crystal  space group  system  functional  remark  result
thermally activated (plasma-free) ALD of CoSi2 on CoSi2(110) exposing both Co and Si, half-cycles in the order Co2(CO)8, Si3H8  -  doses: 10 Pa for 2 s then 100 Pa for 10 s, with 5 s purges  a mean-field microkinetic model on rev-vdW-DF2 (worse than guessing on published processes)  this model missed its lab check; growth from the precursor alone may be false; the model has no sink for the precursor's carbon, so any that stays limits growth; unlimited, CVD-like growth from an endless supply of gas, with solid C favoured; the amount may depend on the film's assumed reach  net growth per cycle (GPC) of Co at 200 °C 31 atoms/nm²; net growth per cycle (GPC) of Si at 200 °C 62 atoms/nm²; net growth per cycle (GPC) of Co at 300 °C 53 atoms/nm²; net growth per cycle (GPC) of Si at 300 °C 110 atoms/nm²; net growth per cycle (GPC) of Co at 400 °C 110 atoms/nm²; net growth per cycle (GPC) of Si at 400 °C 220 atoms/nm²
InGaZnO4  P2/m  Zn on Ga's site next to a vacancy of Ga, with its cations ordered, net spin 0 μB at charge -2 and 1 μB at charge -3, in a metastable form at charge -2  HISS  one charge is never the lowest (negative U); may be a broken-symmetry spin state; a lower electronic state was found; the pair isn't bound at some charges; such values missed their lab check  Eem for electron capture at q = -2 (vertical, if radiative) 0.50 eV; E_opt (vertical), electron photoionization to the conduction band from charge -3 3.15 eV; Eem^vert (h⁺ capture, initial q = -3) 0.89 eV; vertical photoionization energy for hole emission from charge state -2 3.54 eV
hydroxylated α-cristobalite SiO2(101) (single silanols, 4.9 OH/nm²)  -  band of the skeletal bend at C bonded to three C and Ru (mixed with the C-C stretch of CH3 bonded to C; the highest in wavenumber of 4 such; one mode per cell) at the reacting site after the step O-H* + Ru(EtCp)(dmpd) → O-Ru(dmpd)* + EtCpH (dmpd = 2,4-dimethylpentadienyl), 1.6 nm² supercell  rev-vdW-DF2  not checked against measurements; the product may have lower forms  infrared intensity per cell for polarization perpendicular to the surface 3.6 km/mol
β-Ga2O3  C2/m  Li on Ga's site next to Sn on Ga's site, charge 0, spin 1/2, on the Ga site with 6 O at a mean 2.00 Å and the Ga site with 6 O at a mean 2.00 Å, about C1 symmetry, nucleus: O with 2 Ga at 1.80 Å and 1 Li at 1.97 Å, 2.91 Å from the atom with the most spin  PBEsol on HSE06 geometries  -  isotropic hyperfine interaction with the oxygen-17 nucleus -9.11 MHz; anisotropic ¹⁷O hyperfine coupling constant b (A∥ = a + 2b) -20.1 MHz; ¹⁷O quadrupolar coupling constant CQ 3.85 MHz; net spin within the atom's Voronoi cell 0.132 electrons
Co substituted on the Al site at the Al3Sc (L1₂) Σ11 (113)[1-10] symmetric tilt boundary  -  with 1.81 solute atoms per square nanometre  LDA + Landauer transport  the same calculation in r2SCAN missed its lab check on pure metals' clean boundaries; the solute hardly binds there; the solute's site lies off the boundary plane; what a magnetic solute adds depends strongly on the functional; the functionals differ on the solute's moment; may not be converged; its magnetic state is unsure  impurity-induced excess boundary resistance (resistance × area) 0.16 fΩ m²; AR 1.87 fΩ m²; mean electron reflection probability 51.8 %; specific Landauer conductance (per unit area) 0.2767 ×10¹⁵ S/m²
cubic magnesium zinc selenide (MgZn7Se8)  F-43m  C-on-Se substitution, ordered-alloy host, Wyckoff position 16e, coordinated by 3 Zn and 1 Mg (mean bond length 2.47 Å)  HSE06 hybrid DFT  -  emission bandwidth at 300 K for hole capture by a center of charge -2 0.40 eV
clean Ge(001)-2×1  -  reaction SiF4(g) → SiF3* + F* (dissociative adsorption; the two halves go to the two atoms of one dimer) at whichever two nearby dimer atoms give the lowest path (bare Ge and bare Ge), 2.56 nm² cell  transition-state theory on rev-vdW-DF2//r2SCAN+rVV10  r2SCAN+rVV10 missed its lab check on barriers  log10 of the rate in s⁻¹ per unoccupied site for gas-phase reactant at 1 Torr crossing the barrier at 300 °C -3.3; log10 of the rate in s⁻¹ per unoccupied site for gas-phase reactant at 1 Torr crossing the barrier at 400 °C -2.6; log10 of the rate in s⁻¹ per unoccupied site for gas-phase reactant at 1 Torr crossing the barrier at 500 °C -2.0; log10 k_ads→TS (k in s⁻¹) at 300 °C 4.7; log10 k_ads→TS (k in s⁻¹) at 400 °C 5.6; log10 k_ads→TS (k in s⁻¹) at 500 °C 6.3
breakdown of CH2C(O)CHC(C)O already adsorbed on rhodium (100) into CH2C(O)CHCO* and adsorbed C  -  -  RPBE//rev-vdW-DF2  -  intrinsic activation energy of the surface step, from the adsorbed reactant 1.00 eV
In-Ga-Zn oxide (amorphous, 1:4:1 metal atomic ratio)  -  O atom (bonded to 1 In, 1 Ga and 1 Zn; to 1 In, 2 Ga and 1 Zn without the defect; 3.40 Å from the defect) at an O vacancy holding two H (charge +2; as one H on metal and a hydroxyl; the missing O was bonded to 2 Ga and 1 Zn; nearest metals Ga at 1.9 Å, Ga at 2.2 Å, Zn at 2.6 Å, Ga at 3.0 Å and Ga at 3.6 Å)  HSE06 on r2SCAN geometries  such values missed their lab check; a learned potential made the glass  nuclear quadrupole coupling constant C_Q of ¹⁷O 4.43 MHz
fluorinated ZnO(10-10) in the wurtzite structure, 11.9×10¹⁴ F/cm²  -  ligand transfer F* + SiH2Cl2 → Cl* + SiH2FCl, which hands Cl to a top Zn atom (originally bonded to 4 F and 1 O), surface unit cell of 1.34 nm²  HSE06-D3(BJ)//r2SCAN+rVV10  r2SCAN+rVV10 missed its lab check on barriers; the surface is metastable, as it has a lower form  E(TS) − E(adsorbed state) 0.49 eV; ETS − E_separated reactants -0.05 eV; reverse reaction barrier with the products still adsorbed 1.51 eV; overall barrier including desorption (largest rise from any state to a later one) 0.55 eV
Si(100)-(2×1), with one F on each dimer atom  -  etch step (*Ge)2(*GeF)SiF + F(g) → (*Ge)(*GeF)SiF2 + *Ge• (F• breaking the Si-Ge back bond, from the Si side; Ge in place of three of the site's Si neighbours), 1.18 nm² cell  r2SCAN+rVV10  not checked against measurements; its electronic state is in doubt  energy of reaction, separated reactants to product -3.92 eV
cubic aluminum arsenide  F-43m  under [111] uniaxial compressive stress  RPBE  past the first instability in r2SCAN  σ_true (compression positive) at compressive strain ε = 23.5% 20.2 GPa; σ_true (compression positive) at compressive strain ε = 24% 19.8 GPa